CeNi2Ge2 (space group #139); DFT (r2SCAN); colour CIELAB (L*): 69; colour CIELAB (a*): 10; colour CIELAB (b*): 3; colour CIELAB (C*): 11
Yb2RhRuO6 (space group #12); DFT (r2SCAN); electrons per atom (filled shells, Ru 4d): 6.1; band centre from the Fermi level (filled shells, Ru 4d): -3.70 eV; electrons per atom (filled shells, O 2p): 4.9; band centre from the Fermi level (filled shells, O 2p): -4.84 eV
NaBaInS3 (space group #63); r2SCAN+rVV10 shifted to the HSE06 gap; theoretical onset above band gap: 0.12 eV; onset of direct absorption at 10 per μm: 4.29 eV; direct absorption at 589 nm: 0.00 per μm; efficiency of an ideal solar cell 0.5 μm thick by direct absorption: 7.7 %
K3Pb2CeSe6 (space group #12); r2SCAN+rVV10; states at Fermi level with spin-orbit coupling: 0.57 per eV per atom
La2Sc2Ge2O (space group #139); DFT (r2SCAN); mean interband ε2 from 800 to 2500 nm: 16
Ca4PtAg (space group #123); DFT (r2SCAN); volume: 30.2 Å³/atom
TaNb2As (space group #82); DFT (r2SCAN); shear modulus: 77.1 GPa; Young's modulus: 205 GPa; Poisson ratio: 0.33; density: 10.6 g/cm³; hydrostatic bulk modulus: 203 GPa; universal anisotropy index: 0.32
YCoGa3Ge (space group I4mm); DFT (r2SCAN); electrons per atom (filled shells, Y 4d): 2.3; band centre from the Fermi level (filled shells, Y 4d): -3.05 eV; electrons per atom (filled shells, Co 3d): 8.0; band centre from the Fermi level (filled shells, Co 3d): -1.85 eV; electrons per atom (filled shells, Ga 4s): 1.1; band centre from the Fermi level (filled shells, Ga 4s): -6.71 eV
Sr8Ga2Al (space group #12); DFT (r2SCAN); site moments (Ga): -0.05 μB; site moments (Al): -0.19 μB
ZnNi2F6 (space group #136); r2SCAN+U; mean spins with what they induce (Ni): 2 μB
Li2Mn5(PO4)4 (space group #2); r2SCAN+U; field gradient Vzz (Li): 0.166 ×10²¹ V/m²; field gradient's asymmetry (Li): 0.32; quadrupole coupling size (Li): 0.161 MHz; highest NQR line (Li): 0.082 MHz
MgW4O12 (space group P1); r2SCAN+U; magnetic moment: 0.03 μB/atom